DFT results

LiCrGeO4 [Pmc21] was studied in r²SCAN+U, where its D_calc equals 4.92 g cm⁻³. Experimentally, LiCrGeO4 (spinel, Fd-3m) has a density of 4.72 g/cm³ (X-ray density).